Computed values

tetragonal ZrTi2N3 (No. 139), hafnium atom occupying a titanium lattice site, 1 of 10 replaced by r2SCAN => substitutional energy 0.00 eV
MgZnO2 (R-3m) by rSCAN => computed band gap 3.38 eV; vs expt.: Mg0.5Zn0.5O (alloy): band gap = 4.5 eV (film)
monoclinic TiMo2WGe8 (No. 6) by PET-MAD-S 1.6 (machine-learned potential) => aggregate shear-wave velocity VS 3.407 km s⁻¹, ΘD (elastic) 447.0 K
trigonal WSiC2 (No. 156), neutral carbon antisite on the tungsten site (site 2 of 2), 32-site supercell by PBE => average outward relaxation of the first-neighbor shell around the defect -0.428 Å, maximum host-atom displacement 0.577 Å
rhombohedral Al4C (No. 166) by PBE => D(E) averaged from about 0.4 eV below to about 0.4 eV above EF 0.208 states/eV per atom
CdO (Fm-3m), (110) surface, 6.6 Å film by r2SCAN => work function φ 5.06 eV
rhombohedral Ga2AsBi (No. 160), neutral native gallium interstitial, 28-site supercell by LDA => maximum host-atom displacement 0.125 Å
HfTe2 (P-3m1) by revPBE => D(E) averaged from about 0.2 eV below to about 0.2 eV above EF 0.291 states/eV per atom, mean Fermi velocity ⟨vF⟩ 5.017 10⁵ m/s
(100)-oriented monoclinic Ti2GeSi3 surface (No. 5), 6.3 Å thin film by PBEsol => E_surf 1.99 J/m^2
TiSe2, neutral missing selenium atom in a sheet, 36-site supercell by r2SCAN => computed widest DOS gap near the Fermi level EF 0.293 eV, computed electronic gap between occupied and empty levels 0.000 eV
monoclinic BiSbSeTe2 (No. 10), two-dimensional structure, 1 monolayer by r2SCAN+D3(BJ) => computed direct band gap 1.179 eV
cubic Au2S (No. 224), cadmium atom occupying a gold lattice site, 1 of 16 replaced by PBEsol (remark: doubtful: the cells may differ in a second way, such as a distortion that only some of them made, so their differences needn't come from the stated change) => lattice parameter along the a axis 5.278 Å, average distance from the impurity site to the 2 nearest atoms 2.675 Å, per-atom volume change ΔV/V0 -6.189 %